First-principles data

r²SCAN gives AgTaWO₆ (P3̄1c, #163) an electron effective mass mn* (density of states) of 3.5 m_0, an effective DOS Nc (T = 300 K) of 1.6e+20 cm⁻³, an energy separation between the two lowest conduction bands of 0.05 eV, an effective mass (holes) of 1.3 m_0, a m*_DOS,h of 3.0 m_0 and a valence band effective density of states Nv at room temperature of 1.3e+20 cm⁻³.
r²SCAN+U+rVV10 predicts that CsNiI₃ (P6₃/mmc, #194) has an electron effective mass mn* (density of states) of 5.4 m_0, an effective DOS Nc (T = 300 K) of 3.2e+20 cm⁻³, an E(next same-spin CB) − E(lowest CB) of 0.00 eV, an effective mass (holes) of 1.1 m_0, a m*_DOS,h of 1.0 m_0 and a valence band effective density of states Nv at room temperature of 2.6e+19 cm⁻³.
r²SCAN gives 36H-silicon carbide an electron effective mass mn* (density of states) of 0.66 m_0, an effective DOS Nc (T = 300 K) of 1.3e+19 cm⁻³, an energy separation between the two lowest conduction bands of 0.14 eV, an effective mass (holes) of 1.7 m_0, a m*_DOS,h of 1.9 m_0 and a valence band effective density of states Nv at room temperature of 6.6e+19 cm⁻³. In experiments on SiC (phase not stated), the hole mass is 1 m_e.
r²SCAN predicts that SrMg₃SnN₄ (I4₁/a, #88) has an electron effective mass mn* (density of states) of 0.23 m_0, an effective DOS Nc (T = 300 K) of 2.8e+18 cm⁻³, an energy separation between the two lowest conduction bands of 1.02 eV, an effective mass (holes) of 2.6 m_0, a m*_DOS,h of 8.5 m_0 and a valence band effective density of states Nv at room temperature of 6.2e+20 cm⁻³.